Computed values

Compound & Theory & Remark & Result \\
\hline
film of hexagonal YSi$_{2}$ (10-10) on SiC (110) (F-43m) & r2SCAN+rVV10 & this method failed a lab check: work of separation & work of separation per unit area 2.32 J m-2 \\
film of face-centered cubic Pt (110) on orthorhombic Sb$_{2}$S$_{3}$ (100) & r2SCAN+rVV10 & this method failed a lab check: work of separation & work of separation per unit area 1.78 J m-2 \\
film of tetragonal Sr$_{2}$ZnN$_{2}$ (001) on cubic SrTiO$_{3}$ (100), coincidence cell 3 & r2SCAN+rVV10 & - & work of separation per unit area 2.83 J m-2; smallest cross-interface atomic separation 2.04 Å; interface dipole (ID) -3.82 eV \\
film of orthorhombic CaAg (111) on α-Co$_{2}$Si (001) & r2SCAN+rVV10 & - & work of separation per unit area 2.62 J m-2; smallest cross-interface atomic separation 2.60 Å; work function difference (CaAg minus Co$_{2}$Si) -1.56 eV \\
film of body-centered cubic Ag$_{3}$PO$_{4}$ (110) on cubic TiNiSn (110) & r2SCAN+rVV10 & - & work of separation per unit area 2.50 J m-2; smallest cross-interface atomic separation 1.91 Å; interface dipole (ID) 0.266 eV \\
Pm-3m BaMoO3(100) on P4/nmm LaOBr(001) & r2SCAN+rVV10 & this method failed a lab check: work of separation & work of separation per unit area 0.690 J m-2 \\
film of rhombohedral Bi (0001) on orthorhombic YGe (001) & r2SCAN+rVV10 & - & work of separation per unit area 0.858 J m-2; smallest cross-interface atomic separation 2.99 Å; work function difference (Bi minus YGe) 0.909 eV \\
Cr(110) on Nb2C(01−12) (anti-CdI2 structure) & r2SCAN+rVV10 & - & interface separation energy 3.70 J m-2; W$_{adh}$ (upper limit 2 × metal surface energy) 3.70 J m-2; angle of contact 79.5 °; interfacial distance 1.95 Å \\
film of hexagonal Cd (0001) on rhombohedral RbLaSe$_{2}$ (0001) & r2SCAN+rVV10 & this method failed a lab check: work of separation & work of separation per unit area 0.217 J m-2 \\
film of cubic TaC (100) on tetragonal LaCuOS (001) & r2SCAN+rVV10 & this method failed a lab check: work of separation & work of separation per unit area 1.63 J m-2 \\
film of tetragonal AlInAs$_{2}$ (100) [zincblende (110)] on rhombohedral NaHF$_{2}$ (01-12) & r2SCAN+rVV10 & - & work of separation per unit area 0.645 J m-2; smallest cross-interface atomic separation 1.81 Å; interface dipole (ID) 2.01 eV \\
R-3m Ba3V2O8(01-12) on Pm-3m SrTiO3(110) & r2SCAN+rVV10 & - & work of separation per unit area 1.12 J m-2; smallest cross-interface atomic separation 2.22 Å; interface dipole (ID) -1.08 eV \\